Q: What does RPBE//rev-vdW-DF2 give for the dissociation of adsorbed H2O2 into 2 adsorbed OH on Rh(111) with 3.0 preadsorbed PF3 per nm² (supercell area of 1.01 nm²)?
A: The activation barrier from the adsorbed reactant is 0.25 eV and the reverse activation barrier from the separately adsorbed products is 2.60 eV.

Task: estimate the r2SCAN+rVV10//rev-vdW-DF2 result for the reaction Ir(MeCp)(cod)* → Ir(cyclo[CCH2CH2CHCHCH2CH2CH])(MeCp)* + H* on Ir(211) precovered with 7.7 CO per nm² (1.82 nm² cell, cod: 1,5-cyclooctadiene) (remark: the same calculation in rev-vdW-DF2 missed its lab check on clean surfaces' barriers).
Answer: activation barrier from the adsorbed reactant 0.77 eV and energy of the transition state relative to the gas-phase reactant -1.09 eV